First-principles data

Calculations on Ca4NF5 (Immm) with r²SCAN+rVV10 yield a V/N of 15 Å³/atom.

Calculations on As16S17 (P1) with HSE06 hybrid DFT yield a calculated min. direct gap of 2.53 eV.

With DFT (PBEsol), we obtain for ScNi4Ge2 (P42/mnm) (compare: elements) a PBEsol equilibrium volume of 13.02 Å³/atom and an energy of formation ΔE_f (GGA-PBEsol) of -0.555 eV per atom.

Calculations on Ag3CuIr4(SO4)8 (C2/m) (gap: HSE06, wavelength: 589, thickness: 500) with r²SCAN with spin-orbit coupling, by independent particles and with the shift to HSE06's gap, where absorption reaches 1 per μm yield a photon energy at which the absorption coefficient reaches 1 μm⁻¹ with spin-orbit coupling of 2.71 eV.

With DD-r²SCANH with spin-orbit coupling, we obtain for ZnHfN2 (P3m1) a calculated band gap of 3.5 eV.

With DFT (PBEsol), we obtain for the (11-23) surface of CaAcIn (P63/mmc) an electron work function of 3.0 eV.

Calculations on ReTeSe (P-1) with an optimally tuned hybrid (PBE-based) yield a short-range HFX fraction α_SR (tuned) of 19.7 % and a Wannier function spread (tuning orbital) of 3.75 Å².

With r2SCAN meta-GGA, we obtain for PaZrCo (Fddd) a V/N of 19 Å³/atom.